PBEsol gives L12 Pd3Sn (Pm-3m) (+0.5% uniaxial strain along [111]) (remark: without LO-TO splitting) a maximum zone-center phonon frequency (no LO-TO splitting) of 207 1/cm.
PW91 gives GaBP2 (P3m1) (+1% biaxial strain in the (0001) plane) (remark: without LO-TO splitting) a maximum zone-center phonon frequency (no LO-TO splitting) of 692 1/cm.
PBE+D3(BJ) gives hexagonal AlBP₂ (P6̄m2) (remark: without LO-TO splitting) a maximum zone-center phonon frequency (no LO-TO splitting) of 728 1/cm.
PET-OMat-S (machine-learned potential) gives trigonal RbAgCl₂ (P3̄m1) (remark: without LO-TO splitting) a maximum zone-center phonon frequency (no LO-TO splitting) of 165 1/cm.
CHGNet 0.3.0 (machine-learned potential) gives trigonal MgCuO₂ (P3m1) (remark: without LO-TO splitting) a maximum zone-center phonon frequency (no LO-TO splitting) of 480 1/cm.
MACE-MPA-0 (machine-learned potential) predicts that orthorhombic Pt₃Ge₃BC (Amm2) (remark: without LO-TO splitting) has a maximum zone-center phonon frequency (no LO-TO splitting) of 695 1/cm.
vdW-DF-C09 gives zinc-blende CdSe (F-43m) (remark: without LO-TO splitting) a maximum zone-center phonon frequency (no LO-TO splitting) of 181 1/cm. Experiment gives it a zone-centre TO phonon of 169 cm⁻¹ (zincblende, 300 K).
MACE-MPA-0+D3(BJ) (machine-learned potential) gives Mg3Sb2 (P-3m1) (-2.25% biaxial strain in the (0001) plane) (remark: without LO-TO splitting) a maximum zone-center phonon frequency (no LO-TO splitting) of 264 1/cm.